First-principles data

DFT (r2SCAN) predicts that a (001) film of CsAgCl2 (~11 Å thick, outermost Ag replaced by Au) has a VBM depth below vacuum of 5.33 eV.

vdW-DF-C09 predicts that the triclinic ZnVO3(001) surface [P-1, #2] (19.9 Å thick film) has a VBM depth below vacuum of 4.33 eV.

DFT (LDA) predicts that the triclinic Mo2RuTe4(001) surface [P-1, #2] (14.1 Å thick film) has a VBM depth below vacuum of 5.00 eV.

HISS+SOC predicts that the tetragonal CdSnZn2Te4(100) surface [I-4, #82] (9.8 Å thick film) has a VBM depth below vacuum of 5.74 eV.

When SnO2 (P42/mnm) is measured, the ionisation energy is 8.6 eV. optB88-vdW predicts that a sheet of trigonal SnO2 [P-3m1, #164] (3-layer) has a VBM depth below vacuum of 8.29 eV.

hybrid DFT (HSE06) gives the orthorhombic B2NP(100) surface [Pmn21, #31] (7.2 Å thick film) a VBM depth below vacuum of 6.21 eV.

HISS gives the tetragonal ordered Mg0.2Cd0.8O(110) surface [I4/mmm, #139] (6.9 Å thick film) (remark: doubtful: this k-mesh is coarse for a metal) a VBM depth below vacuum of 5.63 eV.

DFT (PBEsol) predicts that the orthorhombic Cu2HgGeS2Te2(110) surface [Fmm2, #42] (14.5 Å thick film) (remark: doubtful: the cells may differ in a second way, such as a distortion that only some of them made, so their differences needn't come from the stated change) has a VBM depth below vacuum of 5.10 eV.

DFT (PBEsol) predicts that the orthorhombic RbBeCl3(010) surface [Cmc21, #36] (20.6 Å thick film) has a VBM depth below vacuum of 6.80 eV.

DFT (LDA) gives a sheet of rhombohedral YZnPS [R-3m, #166] (2-layer) a VBM depth below vacuum of 6.29 eV.

DFT (r2SCAN) gives a neutral Br monovacancy (next to 1 Ca and 2 Pb) in a sheet of Ca2PbBr6 (supercell size: 27 atoms) (remark: doubtful) a VBM depth below vacuum of 5.14 eV.

hybrid DFT (HSE06) predicts that the cubic Cs2SeCl6(110) surface [Fm-3m, #225] (3.6 Å thick film) has a VBM depth below vacuum of 7.11 eV.